First-principles data

## platinum arsenide PtAs (P-3m1)
LDA results
density of states within about 0.2 eV of the Fermi level: 0.370 states/eV per atom
mean Fermi velocity: 8.862 10⁵ m/s

## NbCrN (P4/nmm)
LAK results
density of states within about 0.2 eV of the Fermi level: 0.365 states/eV per atom

## PtAl intermetallic (Pmmn)
HSE12s results
density of states within about 0.2 eV of the Fermi level: 0.280 states/eV per atom
mean Fermi velocity: 8.336 10⁵ m/s

## ZrTa2Nb3 intermetallic (P4/mmm)
optB86b-vdW results
density of states within about 0.2 eV of the Fermi level: 1.561 states/eV per atom

## RuRhGa2 intermetallic (P4/mmm), same cell size and shape as RuRhAl2
HSE results
density of states within about 0.2 eV of the Fermi level: 0.194 states/eV per atom
mean Fermi velocity: 10.90 10⁵ m/s

## LaRh2Zn3 intermetallic (P6/mmm), uniaxial strain ∥ [1-100]: +2%, transverse dimensions constant
HSE results
density of states within about 0.2 eV of the Fermi level: 0.503 states/eV per atom
energy relative to the unstrained cell: 2.701 meV/atom
uniaxial stress, positive in tension: 2.498 GPa

## ZrPd intermetallic (Cmcm)
LDA results
density of states within about 0.2 eV of the Fermi level: 0.732 states/eV per atom
mean Fermi velocity: 2.816 10⁵ m/s

## Ti2AlSb3 (P-4m2)
TASK results
density of states within about 0.2 eV of the Fermi level: 0.416 states/eV per atom

## V2PtS4Se2 (P3m1)
rVV10 results
density of states within about 0.2 eV of the Fermi level: 0.480 states/eV per atom
spin polarisation near the Fermi level: 78.95 %
largest spin moment on one atom: 1.164 μB

## SrZn intermetallic (Cmcm), same cell size and shape as SrAl
SG4 results
density of states within about 0.2 eV of the Fermi level: 0.917 states/eV per atom
mean Fermi velocity: 3.735 10⁵ m/s

## Ti6InPb intermetallic (Pm-3)
r2SCAN+rVV10 results
density of states within about 0.2 eV of the Fermi level: 1.486 states/eV per atom

## strontium iridium germanide SrIrGe2 (R-3m)
BEEF-vdW results
density of states within about 0.2 eV of the Fermi level: 0.620 states/eV per atom
mean Fermi velocity: 3.981 10⁵ m/s

## Pt2CoAl3 (P4/mmm), -0.75% uniaxial strain along [110]
LDA results
density of states within about 0.2 eV of the Fermi level: 0.511 states/eV per atom

## TiNb3 (P4/mmm)
AM05+SOC results
density of states within about 0.2 eV of the Fermi level: 1.702 states/eV per atom

## Ga4AlN2As3 (R3m), biaxial ε_∥ = +0.5%, (0001) plane
LDA results
density of states within about 0.2 eV of the Fermi level: 0.112 states/eV per atom
energy relative to the unstrained cell: 0.482 meV/atom
mean in-plane stress, positive in tension: 0.894 GPa

## Mo3Rh (Immm)
GGA-PBEsol results
density of states within about 0.2 eV of the Fermi level: 0.979 states/eV per atom
mean Fermi velocity: 3.711 10⁵ m/s
shear modulus (Hill average): 75.84 GPa
Young's modulus (Hill average): 208.4 GPa
Drude plasma energy (mean over directions): 5.609 eV
resistivity times mean free path, ρλ (mean over directions): 7.557 10⁻¹⁶ Ω m²

## CuPSe (Pmn2_1)
r2SCAN+rVV10 results
density of states within about 0.2 eV of the Fermi level: 0.398 states/eV per atom

## LaPdCu4 intermetallic (Cmmm)
GGA-PBEsol results
density of states within about 0.2 eV of the Fermi level: 0.480 states/eV per atom
shear modulus (Hill average): 46.80 GPa
Young's modulus (Hill average): 124.8 GPa
Poisson's ratio (Hill average): 0.333
longitudinal speed of sound in a polycrystal: 4.590 km/s
transverse speed of sound in a polycrystal: 2.295 km/s

## Y2SiTe (I4_1/amd), same cell size and shape as Y2SiSe
GGA-PBEsol results
density of states within about 0.2 eV of the Fermi level: 0.214 states/eV per atom

## V4NiPd intermetallic (Cmmm), biaxial ε_∥ = -1.5%, (001) plane
HSE results
density of states within about 0.2 eV of the Fermi level: 0.686 states/eV per atom
energy relative to the unstrained cell: 3.612 meV/atom
mean in-plane stress, positive in tension: -2.348 GPa

## HfCuAg intermetallic (I4mm)
r²SCAN results
density of states within about 0.2 eV of the Fermi level: 0.548 states/eV per atom
mean Fermi velocity: 2.730 10⁵ m/s
Drude plasma energy (mean over directions): 3.086 eV
Drude plasma energy (in the basal plane): 3.344 eV
Drude plasma energy (along c): 2.490 eV
resistivity times mean free path, ρλ (mean over directions): 19.55 10⁻¹⁶ Ω m²

## CuIn2 intermetallic (I4/mcm), same cell size and shape as AuIn2
TM results
density of states within about 0.2 eV of the Fermi level: 0.398 states/eV per atom

## calcium ruthenium platinum silicide CaRuPtSi2 (I-4m2)
HSE results
density of states within about 0.2 eV of the Fermi level: 0.231 states/eV per atom

## GdInAl3 (I4mm)
HSE03 results
remark: not the ground state
density of states within about 0.2 eV of the Fermi level: 0.451 states/eV per atom
spin polarisation near the Fermi level: -0.35 %
largest spin moment on one atom: 7.247 μB